Computed values

[DD-RSH-CAM] GaAlSb2 [P-4m2, #115], Ta interstitial defect (Ta_i), alloy with an ordered atomic arrangement: distance between Ta and its nearest neighbor Ga in the +2 charge state = 2.77 Å, distance between Ta and its nearest neighbor Ga in the +1 charge state = 2.66 Å, distance between Ta and its nearest neighbor Ga in the 0 charge state = 2.62 Å